Relaxed structures from a DFT study of one N2 molecule in amorphous HfAl2O5

They can include metastable forms, forms that only their symmetry keeps from distorting, and reference structures, such as a clean host or a free molecule. Many lattices were held, and may come from another functional. Learned potentials proposed many of the starting structures, and made any amorphous part.

A cell of the film with one added N2 (28 Al, 14 Hf, 2 N and 70 O atoms), relaxed in r2SCAN+rVV10:
114
Lattice="10.7023 0.4296 -0.0878 0.433 10.5513 0.0569 -0.091 0.0595 11.0292" pbc="T T T"
Al 9.442 4.647 0.146
O 1.212 8.849 0.052
O 2.138 4.602 0.244
O 7.179 6.799 0.246
Al 3.681 5.802 0.356
O 5.51 2.006 0.525
O 7.832 4.116 0.612
O 0.177 0.958 0.696
O 4.489 7.528 0.656
O 10.004 6.222 0.76
Al 4.033 1.155 1.156
O 2.62 2.166 1.212
O 9.879 9.567 1.23
Al 6.117 7.746 1.279
O 6.876 9.401 1.263
O 0.219 3.495 1.397
O 1.218 7.034 1.712
O 2.955 9.637 1.725
Al 10.533 2.366 2.088
Al 7.316 3.25 2.066
O 3.635 5.317 2.087
Al 8.408 9.304 2.15
Hf 1.096 8.995 2.25
Hf 2.185 3.843 2.355
O 8.871 2.442 2.592
O 8.523 7.597 2.636
O 4.364 0.448 2.7
Hf 10.394 6.641 2.741
O 6.556 4.698 2.825
O 5.986 7.19 2.971
O 6.506 2.002 3.096
Al 4.847 4.825 3.235
Al 7.509 6.229 3.253
O 1.063 2.354 3.446
Al 3.715 9.649 3.389
O 4.034 3.219 3.463
O 8.623 10.406 3.476
O 9.094 5.295 3.573
O 0.545 10.492 3.675
Al 4.939 1.693 3.824
O 1.241 5.122 3.754
O 2.386 8.447 3.794
O 10.682 8.376 3.886
Al 8.037 1.616 4.005
O 2.688 0.261 4.639
Al 1.155 1.038 4.551
O 4.745 8.858 4.604
Al 9.991 9.999 4.626
O 4.642 5.686 4.768
Al 5.567 7.305 4.821
O 7.79 3.071 5.018
O 7.318 6.428 5.045
Al 1.586 8.094 5.299
N 7.166 8.862 5.279
O 5.063 0.933 5.388
O 9.06 0.95 5.415
N 8.218 9.174 5.432
Hf 8.648 4.693 5.476
Al 1.413 4.909 5.493
Al 4.3 10.047 5.89
O 2.726 3.824 6.041
O 10.697 4.554 6.054
O 10.879 9.345 6.149
O 1.641 6.547 6.201
O 0.816 1.347 6.267
Hf 4.66 4.742 6.583
O 2.77 8.918 6.567
O 5.532 7.231 6.687
O 6.814 4.822 6.84
Al 2.026 2.512 7.007
O 9.095 6.167 7.028
Al 5.549 1.066 7.13
Al 8.957 1.54 7.063
O 5.217 2.915 7.082
Al 7.226 6.568 7.128
O 5.482 9.846 7.226
O 2.986 1.025 7.436
O 7.258 1.436 7.423
O 8.845 3.326 7.439
Al 6.965 3.231 7.699
Hf 10.012 7.984 7.688
O 8.026 8.179 7.734
Hf 1.586 10.266 7.687
O 3.67 5.479 8.06
Hf 2.637 7.127 8.114
Hf 10.157 4.698 8.231
Al 5.67 8.369 8.224
O 9.961 0.677 8.291
O 1.228 3.145 8.431
O 1.078 8.454 8.56
O 0.5 6.053 8.746
O 6.492 6.62 8.854
O 3.996 8.431 8.921
O 5.268 1.131 8.969
Al 3.509 0.95 9.192
O 6.506 3.692 9.33
O 1.87 0.169 9.511
O 8.666 5.626 9.633
O 6.654 9.039 9.639
Al 7.817 7.585 9.73
O 3.373 2.622 9.793
O 9.545 8.367 9.752
O 10.176 3.679 9.989
Al 5.027 3.205 10.196
Al 6.774 5.277 10.279
O 2.519 6.9 10.253
O 8.051 0.832 10.536
Hf 10.296 10.726 10.476
Hf 1.426 2.872 10.576
Hf 6.653 10.768 10.6
Hf 0.49 6.941 10.742
O 4.975 4.905 10.805
Hf 3.16 8.946 10.805
O 4.445 10.584 10.88

A cell of the film with one added N2 (28 Al, 14 Hf, 2 N and 70 O atoms), relaxed in r2SCAN+rVV10:
114
Lattice="10.7023 0.4296 -0.0878 0.433 10.5513 0.0569 -0.091 0.0595 11.0292" pbc="T T T"
O 6.912 6.708 0.069
O 4.67 10.471 0.151
O 2.011 4.613 0.321
Al 9.414 4.6 0.327
Al 3.623 5.722 0.445
O 0.304 1.125 0.623
O 9.963 6.245 0.671
O 5.612 2.121 0.771
O 7.786 4.079 0.757
O 4.366 7.436 0.796
O 9.813 9.524 1.172
Al 4.036 1.254 1.261
O 2.643 2.297 1.319
Al 6.025 7.65 1.272
O 6.825 9.265 1.347
O 10.753 3.967 1.552
O 1.193 7.019 1.671
O 2.869 9.694 1.765
Al 7.156 2.989 2.05
Al 8.396 9.131 2.144
Al 10.536 2.229 2.206
O 3.655 5.068 2.165
Hf 1.007 8.983 2.264
O 8.778 2.165 2.397
Hf 1.981 3.887 2.414
O 8.401 7.395 2.436
Hf 10.348 6.628 2.683
O 4.138 0.721 2.911
O 5.896 6.896 2.879
O 6.614 4.51 2.965
Al 7.498 6.086 3.228
O 0.102 0.178 3.313
O 6.576 1.875 3.368
Al 4.925 4.935 3.351
Al 3.566 9.796 3.429
O 1.115 2.411 3.584
O 8.469 10.08 3.564
O 9.102 5.34 3.713
O 10.513 8.377 3.697
O 1.175 5.222 3.815
O 2.31 8.458 3.801
Al 8.181 1.325 3.925
Al 5.019 1.679 4.097
O 4.433 3.375 4.219
O 4.806 8.935 4.303
Al 1.043 0.991 4.603
Al 5.541 7.397 4.661
O 4.558 5.915 4.823
Al 9.617 9.488 4.862
O 8.627 2.855 4.97
O 7.211 6.545 4.965
O 2.951 10.662 4.972
O 8.881 0.542 5.432
Al 1.856 8.159 5.423
O 5.17 0.671 5.521
Al 1.26 5.006 5.541
Hf 8.586 4.712 5.577
Al 4.549 9.732 5.943
O 2.482 3.839 6.034
O 8.865 8.356 5.995
O 0.484 9.061 6.127
O 0.353 1.413 6.247
Hf 4.504 4.366 6.221
O 10.679 4.541 6.232
O 1.369 6.632 6.274
O 6.669 4.554 6.429
O 5.86 8.244 6.365
Al 9.033 1.919 6.493
Al 7.521 7.303 6.547
O 3.087 8.654 6.649
Al 1.505 2.696 6.981
O 9.037 6.227 7.079
Al 5.671 1.095 7.193
O 7.32 1.701 7.159
O 5.05 2.776 7.262
O 2.543 1.31 7.431
Hf 10.331 7.923 7.445
O 8.788 3.484 7.482
O 3.897 5.577 7.642
Al 6.906 3.34 7.71
O 5.021 10.221 7.721
Hf 1.576 10.3 7.657
N 8.919 9.787 7.822
N 7.856 10.119 7.897
Hf 2.804 7.057 8.213
O 6.967 7.223 8.219
Al 5.728 8.563 8.273
Hf 10.021 4.785 8.407
O 1.177 8.403 8.495
O 10.272 0.824 8.552
O 1.115 3.272 8.572
O 0.568 5.988 8.762
Al 3.589 0.947 8.864
O 4.237 8.126 9.09
O 5.4 1.301 9.212
O 6.483 3.722 9.349
O 2.707 10.384 9.416
O 9.494 8.121 9.515
O 8.448 5.546 9.717
Al 7.858 7.37 9.746
O 6.767 9.058 9.722
O 3.331 2.453 9.876
O 10.124 3.727 10.134
Al 5.024 3.034 10.16
O 2.513 6.856 10.288
Al 6.741 5.043 10.529
Hf 10.296 10.892 10.54
O 8.016 0.907 10.617
Hf 1.408 2.868 10.611
Hf 0.481 6.995 10.677
O 4.886 4.781 10.82
Hf 6.653 10.709 10.782
Hf 3.199 8.985 10.877
O 1.096 8.981 11.045

A cell of the film with one added N2 (28 Al, 14 Hf, 2 N and 70 O atoms), relaxed in r2SCAN+rVV10:
114
Lattice="10.7023 0.4296 -0.0878 0.433 10.5513 0.0569 -0.091 0.0595 11.0292" pbc="T T T"
O 6.877 6.816 -0.019
Al 9.35 4.76 0.303
O 4.77 10.397 0.336
O 1.946 4.537 0.352
Al 3.574 5.698 0.487
O 9.883 6.428 0.544
O 7.725 4.204 0.742
O 5.585 2.218 0.863
O 4.337 7.416 0.869
N 0.146 1.495 1.038
O 9.823 9.218 1.073
Al 4.011 1.256 1.28
O 2.526 2.201 1.257
Al 6.013 7.622 1.304
O 6.877 9.189 1.333
N 0.106 0.461 1.442
O 1.246 6.964 1.67
O 10.508 4.412 1.83
O 2.796 9.718 1.803
Al 7.044 3.018 1.99
Al 8.436 9.001 2.137
O 3.6 4.982 2.202
Hf 1.891 3.833 2.337
Hf 0.96 8.917 2.339
O 8.717 2.376 2.399
O 8.385 7.26 2.468
Hf 10.367 6.567 2.6
O 4.079 0.741 2.921
O 5.895 6.865 2.921
O 6.557 4.482 2.994
O 6.567 1.862 3.346
Al 9.814 3.473 3.277
Al 7.473 6.01 3.285
Al 4.87 4.894 3.4
Al 3.533 9.786 3.444
O 8.544 10.082 3.456
O 0.818 2.437 3.723
O 9.099 5.192 3.746
O 10.468 8.238 3.726
O 11.069 10.758 3.74
Al 8.177 1.312 3.85
O 1.181 5.181 3.827
O 2.338 8.377 3.812
Al 5.01 1.671 4.053
O 4.438 3.339 4.274
O 4.8 8.907 4.273
Al 0.914 0.914 4.678
Al 5.546 7.375 4.686
O 8.898 2.936 4.785
Al 9.785 9.64 4.803
O 4.602 5.863 4.896
O 7.264 6.5 5.025
O 2.92 10.674 4.952
O 5.219 0.603 5.403
O 8.69 0.613 5.417
Al 1.945 8.207 5.471
Al 1.283 5.067 5.56
Hf 8.551 4.662 5.714
Al 4.589 9.694 5.913
O 2.486 3.858 6.025
O 8.9 8.616 6.128
O 10.705 4.541 6.244
O 0.576 9.091 6.157
Hf 4.5 4.286 6.273
O 1.425 6.672 6.323
O 5.927 8.285 6.321
O 0.297 1.352 6.399
O 6.679 4.332 6.444
Al 7.632 7.444 6.509
O 3.235 8.61 6.648
Al 9.075 1.498 6.86
Al 1.428 2.746 6.923
Al 5.761 1.023 6.993
O 9.099 6.291 6.993
O 5.042 2.613 7.281
O 7.347 1.479 7.437
Hf 10.397 8.102 7.428
O 2.505 1.388 7.455
O 8.815 3.371 7.515
O 3.94 5.522 7.684
O 5.157 10.272 7.674
Al 6.945 3.185 7.8
Hf 1.547 10.435 7.952
O 10.095 10.712 8.077
Hf 2.957 7.104 8.221
O 7.069 7.304 8.177
Al 5.837 8.629 8.25
Hf 10.017 4.865 8.402
O 1.141 3.443 8.498
O 1.312 8.45 8.558
Al 3.735 1.066 8.73
O 0.448 6.089 8.801
O 4.42 8.066 9.12
O 3.09 10.301 9.349
O 5.412 1.341 9.414
O 6.459 3.77 9.351
O 9.538 8.405 9.465
O 6.953 9.229 9.585
O 0.458 0.917 9.656
O 8.425 5.629 9.665
Al 7.912 7.493 9.723
O 3.368 2.537 9.806
Hf 10.117 10.461 10.137
Al 5.04 3.067 10.22
O 10.195 3.909 10.207
O 2.558 6.823 10.276
Hf 1.415 2.751 10.366
Al 6.696 5.146 10.479
O 8.136 0.869 10.719
Hf 0.537 7.045 10.678
O 4.875 4.821 10.849
Hf 6.718 10.717 10.833
Hf 3.266 9.014 10.922
O 1.149 9.02 11.038

A cell of the film with one added N2 (28 Al, 14 Hf, 2 N and 70 O atoms), relaxed in r2SCAN+rVV10:
114
Lattice="10.7023 0.4296 -0.0878 0.433 10.5513 0.0569 -0.091 0.0595 11.0292" pbc="T T T"
O 6.954 6.795 0.018
O 4.678 10.495 0.042
Al 9.427 4.677 0.239
O 2.104 4.623 0.282
Al 3.644 5.769 0.38
O 0.266 1.13 0.483
O 9.982 6.309 0.632
O 5.598 2.151 0.691
O 7.801 4.16 0.697
O 4.398 7.481 0.74
O 9.853 9.338 0.897
Al 4.057 1.262 1.191
Al 6.05 7.682 1.245
O 2.634 2.27 1.309
O 6.861 9.306 1.253
O 0.149 3.579 1.504
O 1.21 7.079 1.629
O 2.885 9.716 1.708
Al 7.222 3.084 2.017
Al 8.476 9.161 1.97
Al 10.589 2.301 2.084
O 3.707 5.149 2.104
Hf 0.993 9.05 2.19
O 8.85 2.328 2.371
Hf 2.065 3.933 2.365
O 8.44 7.463 2.442
Hf 10.393 6.637 2.66
O 4.215 0.697 2.842
O 6.648 4.578 2.928
O 5.91 6.961 2.876
O 0.206 0.292 3.159
Al 7.54 6.144 3.229
O 6.638 1.916 3.304
Al 4.966 5.042 3.299
O 8.945 10.208 3.256
Al 3.524 9.851 3.387
O 1.088 2.545 3.551
O 9.146 5.33 3.65
O 2.234 8.558 3.745
O 1.244 5.263 3.775
O 10.563 8.299 3.797
Al 8.299 1.401 3.856
Al 5.033 1.781 3.992
O 4.429 3.457 4.105
N 6.826 9.091 4.338
Al 0.989 1.114 4.528
O 4.556 8.944 4.474
N 7.073 10.151 4.569
Al 5.545 7.482 4.697
O 2.454 0.239 4.812
O 4.596 5.961 4.797
Al 9.644 9.475 4.87
O 8.641 2.816 5.016
O 7.305 6.511 4.963
Al 1.785 8.156 5.349
O 8.918 0.544 5.356
O 4.935 0.889 5.498
Hf 8.611 4.682 5.528
Al 1.298 5.008 5.502
Al 4.232 10.023 5.934
O 2.524 3.843 6.005
O 0.441 9.038 6.124
O 0.389 1.42 6.213
Hf 4.54 4.424 6.186
O 10.709 4.551 6.196
O 8.772 8.538 6.2
O 1.42 6.635 6.257
O 6.705 4.521 6.394
O 5.872 8.061 6.393
Al 9.02 1.767 6.621
Al 7.52 7.245 6.586
O 2.943 8.807 6.64
Al 1.553 2.684 6.933
O 9.067 6.235 7.024
Al 5.601 1.138 7.161
O 7.3 1.538 7.241
O 5.083 2.845 7.253
O 2.601 1.269 7.353
Hf 10.313 7.937 7.428
O 8.787 3.436 7.479
O 3.892 5.628 7.598
O 5.052 10.204 7.615
Hf 1.536 10.302 7.598
Al 6.931 3.284 7.679
Hf 2.786 7.097 8.182
Al 5.735 8.542 8.162
O 10.027 0.765 8.29
Hf 10.04 4.782 8.342
O 6.917 7.115 8.257
O 1.12 3.221 8.526
O 1.151 8.437 8.502
O 0.55 6.011 8.771
Al 3.55 0.976 8.886
O 4.226 8.192 9.031
O 5.353 1.332 9.143
O 6.526 3.731 9.317
O 9.476 8.27 9.351
O 2.609 10.463 9.388
O 6.877 9.186 9.479
O 8.506 5.614 9.678
Al 7.874 7.463 9.677
O 3.325 2.501 9.853
Al 5.031 3.094 10.112
O 10.122 3.754 10.073
O 2.496 6.911 10.255
Al 6.772 5.116 10.436
Hf 10.278 10.881 10.366
Hf 1.399 2.905 10.593
Hf 0.443 7.113 10.641
O 8.048 0.923 10.685
O 4.916 4.856 10.731
Hf 6.676 10.746 10.651
Hf 3.209 9.01 10.821
O 1.142 9.06 10.993

A cell of the film with one added N2 (28 Al, 14 Hf, 2 N and 70 O atoms), relaxed in r2SCAN+rVV10:
114
Lattice="10.7023 0.4296 -0.0878 0.433 10.5513 0.0569 -0.091 0.0595 11.0292" pbc="T T T"
N 8.204 2.005 0.012
O 1.138 8.785 0.048
O 6.893 6.717 0.113
O 2.006 4.607 0.335
Al 9.407 4.652 0.354
Al 3.622 5.703 0.447
O 0.181 1.058 0.5
O 5.366 1.938 0.615
O 9.941 6.26 0.771
O 4.341 7.436 0.793
N 7.746 1.503 0.913
O 7.795 4.224 0.971
Al 3.9 1.091 1.175
O 9.809 9.663 1.248
O 2.539 2.207 1.306
Al 6.002 7.697 1.272
O 6.809 9.321 1.312
O 10.79 3.914 1.504
O 1.181 7.009 1.727
O 2.893 9.726 1.703
Al 10.656 2.194 2.183
O 3.693 5.052 2.169
Hf 1.001 9.017 2.244
Al 8.371 9.248 2.18
Hf 2.004 3.884 2.398
Al 7.466 3.244 2.462
O 8.451 7.514 2.524
O 8.993 2.343 2.769
Hf 10.362 6.668 2.778
O 4.169 0.684 2.859
O 5.924 6.96 2.886
O 6.663 4.616 3.24
O 0.257 0.2 3.268
Al 7.526 6.223 3.304
O 6.638 1.945 3.385
Al 4.917 4.922 3.4
Al 3.581 9.779 3.409
O 1.197 2.447 3.586
O 9.089 5.358 3.748
O 8.46 10.113 3.678
O 1.188 5.197 3.836
O 2.321 8.469 3.771
O 10.556 8.375 3.881
Al 5.043 1.669 4.05
Al 8.196 1.357 4.118
O 4.433 3.365 4.233
O 4.824 8.94 4.297
Al 1.145 1.032 4.585
Al 5.538 7.412 4.691
O 4.565 5.926 4.837
O 7.246 6.656 5.021
Al 9.552 9.493 5.019
O 3.018 10.658 4.963
O 8.39 2.819 5.225
Al 1.729 8.092 5.343
O 9.024 0.59 5.505
O 5.167 0.688 5.514
Hf 8.525 4.684 5.623
Al 1.211 4.936 5.567
Al 4.524 9.737 5.927
O 2.478 3.835 6.097
O 0.565 1.419 6.214
O 10.559 4.574 6.219
O 0.431 8.989 6.186
Hf 4.529 4.396 6.254
O 1.346 6.582 6.289
O 5.768 8.185 6.393
O 8.703 8.618 6.361
O 6.649 4.608 6.56
Al 7.469 7.333 6.646
O 2.974 8.645 6.606
Al 8.974 1.704 6.863
Al 1.677 2.59 7.05
O 9.002 6.275 7.113
Al 5.568 1.073 7.236
O 5.079 2.795 7.247
O 7.263 1.503 7.385
O 2.682 1.212 7.496
Hf 10.271 7.936 7.516
Hf 1.632 10.266 7.535
O 8.726 3.421 7.617
O 3.881 5.582 7.681
O 5.008 10.14 7.712
Al 6.872 3.262 7.772
O 10.106 0.828 8.198
Hf 2.673 6.992 8.167
O 6.834 7.11 8.268
Al 5.618 8.485 8.26
Hf 9.993 4.765 8.378
O 1.046 3.189 8.546
O 1.114 8.45 8.555
O 0.59 5.967 8.766
O 4.066 8.155 9.037
Al 3.523 0.827 9.074
O 5.327 1.294 9.161
O 6.488 3.65 9.45
O 9.47 8.102 9.485
O 2.389 10.458 9.487
Al 7.78 7.388 9.744
O 6.622 8.986 9.676
O 8.423 5.551 9.78
O 3.242 2.468 9.85
O 8.541 10.686 9.95
O 10.117 3.812 10.144
Al 4.942 3.005 10.175
Hf 10.436 10.702 10.231
O 2.489 6.8 10.288
Hf 1.346 2.831 10.617
Al 6.721 5.034 10.591
Hf 6.677 10.689 10.643
Hf 0.465 6.874 10.717
O 4.873 4.77 10.828
Hf 3.122 8.884 10.804
O 4.464 10.464 10.893

A cell of the film with one added N2 (28 Al, 14 Hf, 2 N and 70 O atoms), relaxed in r2SCAN+rVV10:
114
Lattice="10.7325 -0.2375 -0.228 -0.2311 10.6139 0.0199 -0.227 0.023 10.953" pbc="T T T"
Al 9.066 7.054 -0.061
O 4.498 4.669 0.023
Al 5.682 3.411 0.181
O 9.465 -0.051 0.325
Hf 8.892 2.088 0.364
O -0.076 8.465 0.505
O 5.753 9.747 0.495
Hf 0.481 5.115 0.606
O 2.046 6.302 0.602
Al 6.326 8.075 0.658
O 0.32 2.469 0.922
O 7.251 3.569 1.005
O 8.026 8.105 1.067
O 5.094 2.06 1.232
O 9.584 5.916 1.307
Al 6.136 0.614 1.432
O 5.074 7.107 1.444
N 2.617 9.295 1.412
Al 8.128 4.951 1.656
Hf 9.805 9.244 1.718
O 7.798 1.153 1.918
N 3.54 9.181 2.023
Al 1.162 1.774 2.28
O 0.802 0.071 2.402
O 1.089 4.569 2.564
O 7.077 5.987 2.648
O 9.047 3.652 2.665
O 2.781 1.508 2.966
O 5.444 0.401 3.094
Al 4.507 2.187 3.056
Al 7.811 2.435 3.109
Al 5.238 6.56 3.171
O 4.097 4.053 3.262
Al 2.586 4.96 3.527
O 3.411 6.56 3.515
O 9.058 8.54 3.457
Al 7.718 7.384 3.57
O 0.126 2.182 3.74
O 6.262 2.895 3.675
O 6.095 8.187 3.655
Al -0.086 3.94 3.777
O 1.182 8.598 3.776
Al 5.194 9.624 4.178
Hf 1.852 10.481 4.206
O 8.283 1.507 4.565
O 3.507 9.272 4.554
Al 2.553 7.642 4.705
Al 9.955 1.076 4.785
Al 5.278 4.05 4.755
O 5.624 5.822 4.814
O 1.844 4.006 4.905
O 1.129 6.478 4.86
O 8.592 6.629 4.898
O 4.476 2.23 5.011
Hf 10.416 7.877 4.978
O -0.082 10.428 5.05
O 10.021 4.167 5.14
Hf 6.446 1.693 5.706
O 5.935 10.215 5.698
O 2.213 0.991 5.915
O 6.926 3.765 5.916
Al 0.756 5.242 6.049
Hf 8.456 5.065 6.159
O 3.457 7.066 6.245
O 4.309 4.339 6.346
O 1.447 8.798 6.348
Hf 2.791 2.886 6.394
O 10.198 1.388 6.489
Al 5.005 6.192 6.497
O 9.603 8.852 6.619
O 10.425 6.25 6.657
O 6.199 7.544 7.061
Al 5.836 9.223 7.148
Hf 0.759 0.012 7.183
O 5.296 2.008 7.341
O 1.545 4.372 7.311
O 7.685 1.371 7.542
Al 9.227 2.179 7.708
O 9.066 3.889 7.826
O 8.168 6.148 7.893
Hf 2.663 8.054 7.881
O 4.292 9.142 7.916
Al 5.116 3.74 8.03
O 5.591 5.446 8.082
Hf 9.822 7.543 8.133
O 1.442 1.812 8.322
O 3.448 3.181 8.544
O 2.092 10.145 8.477
O 6.417 10.008 8.646
Al 6.17 1.387 8.833
Al 6.638 6.757 8.782
O 10.292 9.794 8.828
Al 2.3 4.528 8.863
O 2.983 6.159 8.885
O 0.961 7.912 9.001
Al 2.953 1.156 9.122
O 9.725 1.611 9.325
Al 8.671 4.926 9.264
O 8.286 8.219 9.417
Hf 8.353 10.295 9.415
O 4.592 0.675 9.537
O 5.995 3.125 9.46
Al 4.766 9.499 9.682
O 9.992 6.081 9.76
O 5.537 7.707 9.931
Al 0.701 2.204 10.075
O 1.207 3.949 10.105
O 7.303 1.151 10.23
O 3.155 8.616 10.164
O 7.467 5.911 10.278
Hf 1.214 9.437 10.319
O 1.866 0.892 10.614
O 9.204 3.873 10.578
Hf 3.629 6.52 10.828

A cell of the film with one added N2 (28 Al, 14 Hf, 2 N and 70 O atoms), relaxed in r2SCAN+rVV10:
114
Lattice="10.7325 -0.2375 -0.228 -0.2311 10.6139 0.0199 -0.227 0.023 10.953" pbc="T T T"
O 9.316 3.959 -0.111
O 9.446 0.032 -0.002
Hf 3.808 6.585 0.065
Al 9.071 7.236 0.071
Hf 8.84 2.033 0.394
O 4.478 4.786 0.418
O 10.519 8.459 0.408
O 5.634 9.812 0.426
Al 5.522 3.403 0.487
Al 6.251 8.198 0.741
Hf 0.431 5.357 0.771
O 1.98 6.511 0.778
Al 4.673 0.29 1.069
O 0.251 2.454 1.16
O 7.173 3.302 1.212
O 7.939 8.187 1.222
O 2.854 10.036 1.17
O 4.756 2.03 1.314
Al 8.109 4.877 1.479
O 9.536 6.052 1.462
O 4.98 7.332 1.58
Hf 9.502 9.7 1.734
O 8.574 0.977 2.137
O 0.779 0.083 2.395
O 7.026 5.904 2.537
Al 1.068 1.804 2.568
O 1.082 4.582 2.632
O 8.985 3.742 2.748
O 4.911 0.171 2.976
O 2.724 1.594 3.111
Al 7.923 2.321 3.124
Hf 2.45 10.052 3.139
Al 4.517 2.108 3.204
Al 5.329 6.593 3.223
Al 7.947 7.322 3.249
O 4.228 3.928 3.363
O 9.214 8.592 3.397
Al 2.677 4.784 3.485
O 3.452 6.341 3.516
Al 10.539 3.824 3.604
O 6.377 8.167 3.586
O 6.292 2.484 3.73
O 0.137 2.331 3.941
O 1.368 8.583 3.852
Al 5.371 9.502 4.064
O 3.814 8.748 4.197
O 8.394 1.537 4.707
O 8.695 6.604 4.736
Al 2.626 7.447 4.677
Al 5.396 4.029 4.841
Al 10.072 1.117 4.93
O 5.656 5.838 4.886
O 1.062 6.527 4.934
O 1.91 4.105 4.966
O 4.521 2.284 5.207
Hf -0.277 8.216 5.187
O 0.01 10.475 5.202
N 3.079 -0.038 5.349
O 10.018 4.205 5.255
O 5.919 10.224 5.619
O 7.007 3.783 5.814
Hf 6.649 1.694 5.853
Al 0.725 5.308 6.132
N 3.729 0.195 6.223
Hf 8.458 5.216 6.173
O 3.401 7 6.34
Hf 2.881 3.095 6.381
O 4.414 4.402 6.508
O 10.441 1.527 6.596
Al 5.021 6.221 6.588
O 1.301 8.695 6.596
O 9.456 8.819 6.626
O 10.364 6.242 6.777
O 6.193 7.579 7.107
Al 5.751 9.243 7.11
Hf 0.467 10.503 7.244
O 2.11 1.527 7.345
O 8.015 1.158 7.431
O 1.52 4.426 7.399
O 5.578 2.156 7.547
Al 9.352 2.283 7.72
O 8.926 3.939 7.921
O 4.216 9.064 7.915
O 8.16 6.209 7.996
Hf 2.567 7.973 8.037
Al 5.096 3.817 8.246
O 5.641 5.494 8.227
Hf 9.805 7.607 8.205
O 3.37 3.203 8.637
O 2.019 10.099 8.604
O 6.244 10.11 8.608
O 10.243 9.809 8.781
Al 2.893 1.204 8.931
Al 6.675 6.844 8.892
Al 2.235 4.557 8.97
Al 5.933 1.437 9.119
O 2.979 6.124 9.06
Hf 8.277 10.406 9.14
O 0.903 7.929 9.242
O 9.849 1.825 9.34
Al 8.653 4.984 9.383
O 8.177 8.284 9.441
Al 4.717 9.414 9.646
O 4.413 0.643 9.708
O 5.716 3.138 9.769
O 9.934 6.168 9.895
O 5.531 7.722 10.015
O 7.347 1.257 10.084
O 3.138 8.559 10.17
O 1.747 1.176 10.295
O 1.131 4.093 10.253
Al 0.585 2.424 10.463
O 7.466 5.939 10.464
Hf 1.239 9.527 10.492

A cell of the film with one added N2 (28 Al, 14 Hf, 2 N and 70 O atoms), relaxed in r2SCAN+rVV10:
114
Lattice="10.7325 -0.2375 -0.228 -0.2311 10.6139 0.0199 -0.227 0.023 10.953" pbc="T T T"
O 9.388 0.008 0.012
Hf 3.731 6.513 0.063
Al 8.93 7.139 0.058
Hf 8.767 2.016 0.387
O 4.444 4.743 0.434
O 10.438 8.405 0.439
Al 5.494 3.377 0.486
O 5.571 9.774 0.474
Hf 0.283 5.086 0.629
O 1.901 6.207 0.663
Al 6.172 8.151 0.761
Al 4.607 0.272 1.082
O 0.151 2.489 1.063
O 7.148 3.345 1.206
O 2.771 10.027 1.238
O 4.737 2.016 1.343
O 9.305 5.817 1.278
O 7.855 8.103 1.3
O 4.915 7.255 1.607
Hf 9.523 9.715 1.749
Al 7.969 4.814 1.808
O 8.588 0.952 2.156
O 0.748 0.246 2.366
Al 1.098 2.049 2.524
O 1.288 4.132 2.481
N 0.607 6.973 2.597
O 6.942 5.925 2.714
O 8.99 3.695 2.845
O 4.808 0.143 2.976
O 2.711 1.659 3.209
Al 4.556 2.083 3.238
Al 8.014 2.205 3.239
N 0.184 6.155 3.239
Hf 2.358 10.173 3.202
Al 5.248 6.588 3.291
Al 7.824 7.449 3.321
O 4.332 3.965 3.391
Al 2.742 4.753 3.437
O 9.136 8.678 3.447
O 3.369 6.406 3.609
O 6.343 2.252 3.717
O 6.203 8.203 3.661
Al -0.09 4.092 3.881
O 1.306 8.663 3.926
O 0.121 2.339 3.958
Al 5.228 9.564 4.16
O 3.627 9.01 4.507
O 8.458 1.497 4.812
O 8.657 6.678 4.755
Al 2.599 7.566 4.842
Al 5.333 4.063 4.946
O 1.841 4.173 4.898
Al 10.146 1.127 4.972
O 5.588 5.868 4.973
Hf 10.401 8.053 5.032
O 4.501 2.251 5.193
O 1.104 6.666 5.213
O 0.06 10.485 5.234
O 10.012 4.252 5.263
O 6.963 3.775 5.742
O 5.856 10.256 5.676
Hf 6.64 1.661 5.851
Hf 8.416 5.223 6.148
Al 0.68 5.335 6.218
Hf 2.809 3.006 6.295
O 3.399 7.029 6.433
O 4.316 4.351 6.508
Al 4.969 6.228 6.647
O 1.313 8.737 6.641
O 9.449 8.853 6.671
O -0.165 1.82 6.854
O 10.297 6.218 6.859
O 2.382 1.249 7.129
Al 5.648 9.28 7.149
O 6.083 7.614 7.179
Hf 0.499 10.492 7.288
O 8.031 1.094 7.392
O 1.492 4.328 7.361
O 5.587 2.126 7.545
Al 9.329 2.259 7.667
O 8.834 3.904 7.833
O 8.085 6.226 7.922
O 4.114 9.192 7.944
Hf 2.54 7.986 8.093
Al 5.038 3.76 8.224
O 5.595 5.44 8.197
Hf 9.764 7.591 8.263
O 3.303 3.092 8.574
O 6.2 10.113 8.639
O 1.96 10.065 8.7
O 10.231 9.754 8.826
Al 2.905 1.149 8.889
Al 2.215 4.492 8.923
Al 6.603 6.836 8.87
O 2.955 6.064 9.044
Al 5.886 1.397 9.128
Hf 8.255 10.394 9.129
O 9.794 1.686 9.251
Al 8.535 4.959 9.298
O 0.873 7.882 9.288
O 8.133 8.278 9.461
Al 4.669 9.401 9.69
O 4.377 0.623 9.773
O 5.633 3.098 9.764
O 9.862 6.098 9.858
O 5.462 7.715 10.016
O 7.301 1.239 10.078
O 1.05 3.983 10.111
O 3.087 8.522 10.231
O 1.731 1.168 10.259
O 7.356 5.944 10.308
Al 0.496 2.334 10.373
Hf 1.17 9.5 10.534
O 9.069 3.825 10.571
